First-principles data

We ran PBEsol+D3(BJ) on S3 Sb2 (P21/m) and found that its theoretical bandgap is 0.87 eV. In experiments on S3 Sb2 (orthorhombic), the band gap is 1.7 eV (0 K, approximate).

We ran HSE06 on ordered Ag2Al0.5Ga0.5 (Pmc21) and found that its theoretical bandgap is 0.00 eV.

We ran HSE06 on Hg7 S6 Te1 (R-3m) and found that its theoretical bandgap is 0.00 eV.

When Ga1 Ni1 Se2 (P-4m2) (at 1.5 GPa) is calculated with PBEsol, the theoretical bandgap is 0.00 eV.

We ran HSE06@PBE on CsPbCO3H (P-6m2) (at 4.5 GPa) and found that its theoretical bandgap is 1.56 eV.

When Al1 As1 Ni1 Se1 (R3m) is calculated with PBEsol, the theoretical bandgap is 0.00 eV.

When Ga2 O8 P2 Sn1 (P-3) is calculated with HSEsol, the theoretical bandgap is 4.48 eV.

We ran PBEsol on AgInTeSe (Pc) (P1 order with 50% unlike pairs) and found that its theoretical bandgap is 0.00 eV.

When Ga1 Ti6 Zn1 (Pm-3) (+4.5% biaxial strain in the (001) plane) is calculated with HSE06, the theoretical bandgap is 0.00 eV.

We ran HSE06 on Ba2FeF6 (I4/mmm) and found that its theoretical bandgap is 3.82 eV.

When Ba3In2P4 (C2/c) is calculated with HSE06, the theoretical bandgap is 1.84 eV.

We ran SCAN0 on Ag4 In4 S6 Se1 Te1 (P1) and found that its theoretical bandgap is 2.16 eV.

We ran HSE06+D3(BJ) on Hf4VSSe9 (P3m1) and found that its theoretical bandgap is 0.00 eV.

We ran OFR2 on Ga1 Ni1 Rh1 Zn1 (F-43m) and found that its theoretical bandgap is 0.00 eV.

We ran HSE06 on Al3 Co1 Pt2 (P4/mmm) and found that its theoretical bandgap is 0.00 eV.

We ran HSE06 on Hf3 O2 Sb4 Zr1 (Amm2) and found that its theoretical bandgap is 0.00 eV.